Ir<sub>9</sub>(NH<sub>3</sub>)<sub>2</sub>(AsS)<sub>9</sub> (P2<sub>1</sub>) by rev-vdW-DF2 => energy of exfoliation 17.8 meV Å⁻²
Zr2N2Te (C2/c) by DFT-r2SCAN => ΔE<sub>f</sub> -1.65 eV/atom
Ta<sub>3</sub>AuC<sub>2</sub>As (P2<sub>1</sub>/m) by DFT-PBEsol => cell volume per atom 14.1 A^3/atom
SrY<sub>2</sub>F<sub>8</sub> (strontium yttrium fluoride) (C2/m) by r2SCAN0 => cell volume per atom 13.0 A^3/atom
Cs<sub>4</sub>Rb<sub>2</sub>C<sub>32</sub>Te<sub>9</sub> (Pmm2) by r2SCAN+rVV10 => theoretical density 3.79 g/cc, E<sub>hull</sub> (compound itself excluded from the hull) 39 meV atom⁻¹, E<sub>coh</sub> per atom 6.08 eV/atom, DOS at E<sub>F</sub> 0.11 per eV per atom
CHS<sub>3</sub> (P2<sub>1</sub>) by G0W0 from r2SCAN => computed E<sub>g</sub> (G0W0) 3.01 eV
YPtGe (yttrium platinum germanide) (Pnma), (100) face by DFT-r2SCAN => vacuum work function 2.51 eV
(010) LiCaYMoO<sub>6</sub> surface (Pc) by DFT-r2SCAN => ionization energy 6.48 eV